Simulation summary

- Li2TeI6 in R-3, no. 148, two-dimensional crystal, number of layers: 2: rVV10 (remark: doubtful) electron effective mass 1.06 m_0
- Cs2PdI2Br4 in I4/mmm, neutral I-on-Pd antisite, 36-atom cell, from the pure elements: r²SCAN+D3(BJ)-ATM (remark: doubtful: it includes the strain energy of another functional's geometry) defect formation energy 1.83 eV
- CaSc4Ga5 in P4/mmm, no. 123, (1 1 0) face, film thickness 9.5 Å: HSE03 vacuum work function 3.67 eV
- TiIr7 in Fm-3m, no. 225, substitutional Ni on the Ir site (Ni_{Ir}) (next to 10 Ir and 2 Ti), site fraction 1/28: HSE06 ΔE_sub 0.49 eV
- Cs3GaF6 in R-3, no. 148: HSE06 calculated minimum vertical band gap 8.211 eV
- Ta3V3Rh2 in R32, no. 155, (10-10) face, film thickness 4.0 Å: HSE06 vacuum work function 4.06 eV
- PdCuZnAl in F-43m, (110) surface, 4.2 Å film: BEEF-vdW (remark: doubtful: it includes the strain energy of another functional's geometry) specific surface energy 1.15 J/m^2
- IrCo in Pnma, no. 62, (0 1 0) face, film thickness 8.4 Å: PBEsol vacuum work function 5.42 eV